Pb(NH3)2Br2 (space group C2/m) by r2SCAN+rVV10 → me* along b 0.29 m0, electron mass 18° off the [10−1] direction 1.1 m0, electron mass 24° off the [101] direction 14 m0
KLiCuBr4 (space group P-1) by r2SCAN+rVV10 → electron mass 4° off the [111] direction 4.8 m0, electron mass 5° off the [10−1] direction 34 m0, electron mass 16° off the [1−10] direction 48 m0
orthorhombic lutetium manganese oxide LuMn2O5 (space group Pbam, #55) by r2SCAN+U → electron mass parallel to the c-axis 1.5 m0, me* along b 16 m0, electron effective mass along a 27 m0
tetragonal sodium calcium plutonium fluoride Na2CaPuF8 (space group I-4m2, #119) by r2SCAN → ab-plane effective electron mass 31 m0